Relaxed structures from a DFT study of these cases:
- bulk wurtzite Al0.67Sc0.33N; ordered alloy with zigzag chains of the rarer cation, stress-free
- bulk rock-salt TiN; stress-free
- a shorted capacitor of wurtzite Al0.67Sc0.33N (0001) between Ti-ended TiN(111) electrodes; 8 cation planes thick, ordered alloy with zigzag chains of the rarer cation, rock-salt TiN strained to fit the film, single domain

They can include metastable forms, forms that only their symmetry keeps from distorting, and reference structures, such as a clean host or a free molecule. Many lattices were held, and may come from another functional. Learned potentials proposed many of the starting structures, and made any amorphous part.

A periodic stack of film and electrode (14 Al, 36 N, 7 Sc, 16 Ti and 3 Y atoms), relaxed in r2SCAN+rVV10 with its third lattice vector free:
76
Lattice="5.6364 0 0 -2.8182 4.9051 0 0.8135 2.0356 30.4684" pbc="T T T"
N 2.954 1.845 1.753
N 0.137 3.067 1.753
N 2.669 4.907 2.086
Sc -0.843 4.908 2.236
Al 4.699 1.695 2.442
Al 1.881 3.214 2.443
N 4.618 1.804 4.298
N 1.8 3.103 4.298
N -0.753 4.906 4.425
Sc 2.787 4.906 4.753
Al 2.846 1.67 4.905
Al 0.029 3.237 4.904
N 2.917 1.775 6.779
N 0.1 3.128 6.779
N 2.69 4.903 6.92
Sc -0.872 4.904 7.298
Al 4.703 1.669 7.369
Al 1.885 3.233 7.373
N 4.634 1.767 9.25
N 1.815 3.133 9.258
N -0.786 4.902 9.441
Sc 2.775 4.905 9.818
Al 2.851 1.675 9.852
Al 0.028 3.221 9.852
N 2.931 1.773 11.727
N 0.103 3.121 11.728
N 2.703 4.905 11.99
Al 1.878 3.198 12.337
Sc -0.825 4.902 12.312
Al 4.695 1.698 12.365
N 1.773 3.075 14.196
N 4.587 1.808 14.251
N -0.748 4.894 14.478
Sc 2.736 4.878 14.662
Al 2.821 1.7 14.89
Al 0.039 3.195 14.889
N 2.651 4.823 16.681
Y -0.881 4.954 17.277
Y 4.759 1.711 17.65
Y 1.766 3.194 17.799
N -0.213 3.637 19.094
N -1.691 6.137 19.101
Ti 3.982 4.479 20.32
Ti 2.557 1.994 20.492
Ti 5.448 2.061 20.474
Ti 1.124 4.487 20.508
N 3.969 2.848 21.647
N -0.28 5.284 21.648
N 2.567 5.293 21.649
N 1.165 2.852 21.676
Ti -0.273 3.668 22.905
Ti 2.56 3.662 22.903
Ti -1.67 6.107 22.902
Ti 1.15 6.12 22.91
N 2.555 2.026 24.188
N 5.372 2.023 24.196
N 1.145 4.48 24.197
N 3.963 4.477 24.204
Ti 1.152 2.84 25.478
Ti 3.951 2.83 25.488
Ti -0.261 5.304 25.48
Ti 2.547 5.29 25.48
N -0.275 3.661 26.697
N 2.568 3.654 26.742
N -1.676 6.142 26.711
N 1.131 6.102 26.732
Ti 5.357 2.032 27.894
Ti 1.133 4.453 27.905
Ti 3.973 4.544 27.91
Ti 2.562 2.024 27.975
N 2.526 5.151 29.531
N 5.35 3.819 29.557
N 2.782 2.038 30.201
Sc 6.349 2.036 30.391
Al 3.601 3.7 30.375
Al 0.774 5.274 30.376

A periodic stack of film and electrode (14 Al, 36 N, 7 Sc, 16 Ti and 3 Y atoms), relaxed in r2SCAN+rVV10 with its third lattice vector free:
76
Lattice="5.6364 0 0 -2.8182 4.9051 0 -1.3692 -2.4622 30.573" pbc="T T T"
N 2.88 1.72 1.636
N 0.058 3.183 1.636
N -0.098 0.001 1.789
Al -0.946 1.674 2.355
Al 1.873 3.235 2.352
Sc 1.932 0.002 2.482
N -1.032 1.782 4.224
N 1.786 3.127 4.221
N 2.003 0.003 4.579
Sc -0.097 0.002 4.9
Al 2.834 1.703 4.922
Al 0.016 3.207 4.922
N 2.933 1.811 6.78
N 0.115 3.102 6.779
N -0.153 0.004 6.982
Sc 1.961 0.004 7.326
Al -0.94 1.689 7.451
Al 1.878 3.225 7.452
N -1.012 1.786 9.308
N 1.807 3.128 9.308
N 2.043 0.004 9.437
Sc -0.039 0.004 9.886
Al 2.843 1.677 9.942
Al 0.025 3.236 9.943
N 2.915 1.776 11.804
N 0.097 3.135 11.805
N -0.125 0.003 11.994
Sc 1.965 0.003 12.425
Al -0.942 1.69 12.451
Al 1.877 3.22 12.451
N -1.025 1.796 14.313
N 1.794 3.113 14.314
N 2.047 0.003 14.526
Sc -0.064 0.002 14.879
Al 2.845 1.692 14.984
Al 0.027 3.217 14.981
N -0.188 0.001 16.938
N 2.918 1.803 16.857
N 0.099 3.101 16.853
Sc 1.916 -0.001 17.45
Al -0.938 1.654 17.498
Al 1.879 3.251 17.494
Ti -0.855 -0.02 20.025
Ti -2.313 2.418 20.064
Ti 0.519 2.457 20.069
Ti 1.939 -0.018 20.225
N 1.924 -1.668 21.296
N -0.885 -1.646 21.282
N -2.272 0.801 21.292
N 0.515 0.815 21.29
Ti 0.515 -0.834 22.537
Ti 3.349 -0.837 22.535
Ti -0.886 1.62 22.531
Ti 1.935 1.629 22.541
N -0.887 -0.014 23.832
N 1.928 -0.014 23.826
N -2.297 2.437 23.828
N 0.52 2.436 23.832
Ti -0.894 -1.65 25.113
Ti 1.925 -1.649 25.109
Ti -2.3 0.8 25.11
Ti 0.517 0.801 25.126
N 3.333 -0.828 26.297
N 0.499 -0.824 26.36
N -0.877 1.635 26.36
N 1.929 1.602 26.356
Ti -2.305 2.441 27.545
Ti -0.925 0.004 27.587
Ti 1.926 -0.046 27.583
Ti 0.546 2.461 27.585
N 0.523 0.81 28.948
N 3.342 -0.829 28.998
N -2.279 2.442 29.439
Y -0.422 -0.775 30.435
Y 2.382 0.764 30.428
Y -0.356 2.441 30.444
